DFT results

Task: estimate the r²SCAN result for Al2B5N6P (space group R3m, no. 160).
Answer: volume 8 Å³ per atom

Q: What does r2SCAN+D3(BJ) give for SrPtTeO6 (space group P312) (-1.5% biaxial strain in the (0001) plane)?
A: The volume is 14 Å³ per atom.

Task: estimate the PBEsol result for SrIn4Bi2 (space group C2/m, no. 12) (in the unit cell of BaIn4Bi2).
Answer: average nearest-neighbor distance 3.275 angstrom and ⟨dNN⟩ (Sr site, 12-fold coordination) 3.576 angstrom

Task: estimate the PBEsol result for Mg2Zn4Se5Te (space group P3m1, no. 156).
Answer: volume 25 Å³ per atom